Q: What does transition-state theory on r2SCAN+rVV10 give for the etch step (*Si)2(*SiF)Si• + COF2(g) → (*Si)2(*SiF)SiF + COF(g) (the dangling bond taking F from COF2) on (2×1)-reconstructed Si(100) carrying one F on every dimer atom (periodic surface cell, 1.18 nm² in area) (remark: this method missed its lab check on barriers; semilocal DFT tends to lower or remove radicals' barriers)?
A: The log10 of the rate per empty site in s⁻¹ for gas-phase reactant at 1 Torr crossing the barrier at 25 °C is -11.6, the log10 of the rate per empty site in s⁻¹ for gas-phase reactant at 1 Torr crossing the barrier at 250 °C is -5.6, the log10 of the rate per empty site in s⁻¹ for gas-phase reactant at 1 Torr crossing the barrier at 600 °C is -2.1, the log10 of the rate coefficient in s⁻¹ for crossing the activation barrier from the adsorbed state, 25 °C is -7.4, the log10 of the rate coefficient in s⁻¹ for crossing the activation barrier from the adsorbed state, 250 °C is 1.3 and the log10 of the rate coefficient in s⁻¹ for crossing the activation barrier from the adsorbed state, 600 °C is 5.9.

Q: What does transition-state theory on ωB97M-V//r2SCAN+rVV10 with a CCSD(T) cluster correction give for the ligand transfer F* + SiCl4 → Cl* + SiFCl3, which hands Cl to a top Si atom (originally bonded to 3 O and 1 F) on amorphous SiO2 surface with an F coverage of 4.1 nm⁻² (periodic surface cell, 1.45 nm² in area) (remark: r2SCAN+rVV10 missed its lab check on barriers; one patch of a glass that a learned potential made)?
A: The log10 of the rate per empty site in s⁻¹ for gas-phase reactant at 1 Torr crossing the barrier at 150 °C is -21.2, the log10 of the rate per empty site in s⁻¹ for gas-phase reactant at 1 Torr crossing the barrier at 250 °C is -17.0, the log10 of the rate per empty site in s⁻¹ for gas-phase reactant at 1 Torr crossing the barrier at 350 °C is -14.1, the log10 of the rate coefficient in s⁻¹ for crossing the activation barrier from the adsorbed state, 150 °C is -16.1, the log10 of the rate coefficient in s⁻¹ for crossing the activation barrier from the adsorbed state, 250 °C is -10.8 and the log10 of the rate coefficient in s⁻¹ for crossing the activation barrier from the adsorbed state, 350 °C is -7.1.

Task: estimate the transition-state theory on rev-vdW-DF2//r2SCAN+rVV10 result for the etch step (*Ge)(*GeH)(*Si)SiH + HF(g) → (*Ge)(*GeH)(*Si)SiF + H2(g) (HF replacing H) on Si0.5Ge0.5(100)-(2×1), with one H on each dimer atom (at a site where one Si atom starts bonded to H at 1.49, Si at 2.36, Ge at 2.40, Ge at 2.45 Å, 1.22 nm² cell) (remark: r2SCAN+rVV10 missed its lab check on barriers; one random arrangement of the alloy).
Answer: log10 of the rate per empty site in s⁻¹ for gas-phase reactant at 1 Torr crossing the barrier at 25 °C -13.2, log10 of the rate per empty site in s⁻¹ for gas-phase reactant at 1 Torr crossing the barrier at 250 °C -6.1, log10 of the rate per empty site in s⁻¹ for gas-phase reactant at 1 Torr crossing the barrier at 600 °C -2.2, log10 of the rate coefficient in s⁻¹ for crossing the activation barrier from the adsorbed state, 25 °C -6.9 and log10 of the rate coefficient in s⁻¹ for crossing the activation barrier from the adsorbed state, 250 °C 1.2